r²SCAN predicts that Dy1 F1 Mo1 O4 (P2_1/c) has a frequency of the strongest IR mode of 732 1/cm, a maximum IR mode intensity of 1236 km/mol, an IR intensity summed over all modes of 5022 km/mol and a highest polar longitudinal optical phonon frequency of 995 1/cm.

r²SCAN+rVV10 and r²SCAN gives Ba4 Ga4 Se12 Sn1 (P-42_1c) a frequency of the strongest IR mode of 225 1/cm, a maximum IR mode intensity of 717 km/mol, an IR intensity summed over all modes of 3960 km/mol and a highest polar longitudinal optical phonon frequency of 286 1/cm.

r²SCAN predicts that KAsO2 (potassium arsenite) (Pbcm) has a frequency of the strongest IR mode of 514 1/cm, a maximum IR mode intensity of 579 km/mol, an IR intensity summed over all modes of 1913 km/mol and a highest polar longitudinal optical phonon frequency of 860 1/cm.

r²SCAN predicts that B6 Ca1 O18 Sn1 Sr6 (R-3) has a frequency of the strongest IR mode of 1176 1/cm, a maximum IR mode intensity of 6398 km/mol, an IR intensity summed over all modes of 22700 km/mol and a highest polar longitudinal optical phonon frequency of 1373 1/cm.

r²SCAN+rVV10 and r²SCAN gives Ba1 Bi2 O1 Sr3 (I4mm) a frequency of the strongest IR mode of 263 1/cm, a maximum IR mode intensity of 1512 km/mol, an IR intensity summed over all modes of 2823 km/mol and a highest polar longitudinal optical phonon frequency of 301 1/cm.

r²SCAN+rVV10 and r²SCAN gives Mg2CdZn2Se5 (Imm2) a frequency of the strongest IR mode of 283 1/cm, a maximum IR mode intensity of 363 km/mol, an IR intensity summed over all modes of 2169 km/mol and a highest polar longitudinal optical phonon frequency of 327 1/cm.

r²SCAN+rVV10 and r²SCAN predicts that Cd2P2Se6 (cadmium phosphorus triselenide) (R-3) has a frequency of the strongest IR mode of 430 1/cm, a maximum IR mode intensity of 1202 km/mol, an IR intensity summed over all modes of 1906 km/mol and a highest polar longitudinal optical phonon frequency of 448 1/cm.

r²SCAN gives orthorhombic distrontium silicide (Pnma) a frequency of the strongest IR mode of 166 1/cm, a maximum IR mode intensity of 550 km/mol, an IR intensity summed over all modes of 1816 km/mol and a highest polar longitudinal optical phonon frequency of 252 1/cm.

r²SCAN gives MgV2O6 (magnesium metavanadate) (C2/c) a frequency of the strongest IR mode of 665 1/cm, a maximum IR mode intensity of 4751 km/mol, an IR intensity summed over all modes of 9793 km/mol and a highest polar longitudinal optical phonon frequency of 1052 1/cm.

r²SCAN+U and HSE06 gives II-Ni4Nb2O9 a frequency of the strongest IR mode of 639 1/cm, a maximum IR mode intensity of 1696 km/mol, an IR intensity summed over all modes of 13824 km/mol and a highest polar longitudinal optical phonon frequency of 868 1/cm.

r²SCAN+rVV10 and r²SCAN gives Ag4 Hg3 Se9 Sn2 (P1) a frequency of the strongest IR mode of 235 1/cm, a maximum IR mode intensity of 170 km/mol, an IR intensity summed over all modes of 2190 km/mol and a highest polar longitudinal optical phonon frequency of 241 1/cm.

r²SCAN predicts that bazirite (barium zirconium silicate) has a frequency of the strongest IR mode of 932 1/cm, a maximum IR mode intensity of 3533 km/mol, an IR intensity summed over all modes of 12458 km/mol and a highest polar longitudinal optical phonon frequency of 1100 1/cm.

r²SCAN gives Ba2CaWO6 (C2/m) a frequency of the strongest IR mode of 255 1/cm, a maximum IR mode intensity of 1405 km/mol, an IR intensity summed over all modes of 10433 km/mol and a highest polar longitudinal optical phonon frequency of 720 1/cm.

r²SCAN+U and HSE06 predicts that O4 V1 Zr1 (P2/c) has a frequency of the strongest IR mode of 609 1/cm, a maximum IR mode intensity of 1464 km/mol, an IR intensity summed over all modes of 8473 km/mol and a highest polar longitudinal optical phonon frequency of 848 1/cm.

r²SCAN+rVV10 and r²SCAN predicts that Ag1 Bi1 K2 (Cmcm) has a frequency of the strongest IR mode of 73 1/cm, a maximum IR mode intensity of 72.9 km/mol, an IR intensity summed over all modes of 274 km/mol and a highest polar longitudinal optical phonon frequency of 175 1/cm.

r²SCAN gives HfO2 (hafnium oxide) (P4_2/nmc) a frequency of the strongest IR mode of 465 1/cm, a maximum IR mode intensity of 1537 km/mol, an IR intensity summed over all modes of 3122 km/mol and a highest polar longitudinal optical phonon frequency of 724 1/cm.

r²SCAN+rVV10 and r²SCAN gives Ba3 S2 Se1 (Immm) a frequency of the strongest IR mode of 157 1/cm, a maximum IR mode intensity of 489 km/mol, an IR intensity summed over all modes of 1870 km/mol and a highest polar longitudinal optical phonon frequency of 242 1/cm.

r²SCAN gives BaGa2GeS6 (BGGS) (P1) a frequency of the strongest IR mode of 316 1/cm, a maximum IR mode intensity of 363 km/mol, an IR intensity summed over all modes of 3081 km/mol and a highest polar longitudinal optical phonon frequency of 419 1/cm.

r²SCAN gives M'-fergusonite holmium tantalate a frequency of the strongest IR mode of 659 1/cm, a maximum IR mode intensity of 1080 km/mol, an IR intensity summed over all modes of 5770 km/mol and a highest polar longitudinal optical phonon frequency of 833 1/cm.

r²SCAN gives Mg31ZnO32 (Pm-3m) a frequency of the strongest IR mode of 396 1/cm, a maximum IR mode intensity of 34920 km/mol, an IR intensity summed over all modes of 38108 km/mol and a highest polar longitudinal optical phonon frequency of 715 1/cm.

r²SCAN predicts that Cl2 O7 Pr2 Ta2 (C2/m) has a frequency of the strongest IR mode of 217 1/cm, a maximum IR mode intensity of 3326 km/mol, an IR intensity summed over all modes of 16182 km/mol and a highest polar longitudinal optical phonon frequency of 902 1/cm.

r²SCAN gives Ba3ZnB5O10(PO4) (BZBP) (Pmn2_1) a frequency of the strongest IR mode of 914 1/cm, a maximum IR mode intensity of 2132 km/mol, an IR intensity summed over all modes of 18192 km/mol and a highest polar longitudinal optical phonon frequency of 1462 1/cm.

r²SCAN predicts that Fe1 Ni1 Sb2 Zr2 (R3m) has a frequency of the strongest IR mode of 241 1/cm, a maximum IR mode intensity of 2310 km/mol, an IR intensity summed over all modes of 3619 km/mol and a highest polar longitudinal optical phonon frequency of 302 1/cm.

r²SCAN+rVV10 and r²SCAN gives As2 Ba1 Sr1 (P-62m) a frequency of the strongest IR mode of 112 1/cm, a maximum IR mode intensity of 200 km/mol, an IR intensity summed over all modes of 628 km/mol and a highest polar longitudinal optical phonon frequency of 183 1/cm.

r²SCAN gives Bi1 Mg2 O6 Sb1 (R3) a frequency of the strongest IR mode of 362 1/cm, a maximum IR mode intensity of 1861 km/mol, an IR intensity summed over all modes of 8600 km/mol and a highest polar longitudinal optical phonon frequency of 685 1/cm.

r²SCAN gives Rb2CO3 (P21/c) a frequency of the strongest IR mode of 1400 1/cm, a maximum IR mode intensity of 1334 km/mol, an IR intensity summed over all modes of 3098 km/mol and a highest polar longitudinal optical phonon frequency of 1493 1/cm.

r²SCAN gives Ga(IO3)3 (gallium iodate) (P6_3) a frequency of the strongest IR mode of 694 1/cm, a maximum IR mode intensity of 2391 km/mol, an IR intensity summed over all modes of 7778 km/mol and a highest polar longitudinal optical phonon frequency of 843 1/cm.

r²SCAN predicts that SrZr4(AsO4)6 (R-3) has a frequency of the strongest IR mode of 796 1/cm, a maximum IR mode intensity of 8768 km/mol, an IR intensity summed over all modes of 34533 km/mol and a highest polar longitudinal optical phonon frequency of 1024 1/cm.

r²SCAN gives Ag3 F7 Pd1 (Cm) a frequency of the strongest IR mode of 553 1/cm, a maximum IR mode intensity of 416 km/mol, an IR intensity summed over all modes of 1801 km/mol and a highest polar longitudinal optical phonon frequency of 578 1/cm.

r²SCAN predicts that CaMoO4 (I41/amd) has a frequency of the strongest IR mode of 837 1/cm, a maximum IR mode intensity of 1920 km/mol, an IR intensity summed over all modes of 3840 km/mol and a highest polar longitudinal optical phonon frequency of 949 1/cm.

r²SCAN gives Cs4 F12 Ga2 K1 Li1 (R-3m) a frequency of the strongest IR mode of 481 1/cm, a maximum IR mode intensity of 1147 km/mol, an IR intensity summed over all modes of 3829 km/mol and a highest polar longitudinal optical phonon frequency of 567 1/cm.

r²SCAN+U and HSE06 gives BaCo2(PO4)2 (P21/c) a frequency of the strongest IR mode of 1023 1/cm, a maximum IR mode intensity of 1821 km/mol, an IR intensity summed over all modes of 7860 km/mol and a highest polar longitudinal optical phonon frequency of 1157 1/cm.